Computed values

gaseous MoO2Cl2(SMe2)⁻, doublet, anion of: dichloro(dimethyl sulfide)dioxomolybdenum
functional: ωB97X-D3(BJ)
Hirshfeld Nα − Nβ for each O atom: 0.07
Hirshfeld Nα − Nβ for each Cl atom: 0.05
Hirshfeld spin population on the dimethyl sulfide ligand: 0.02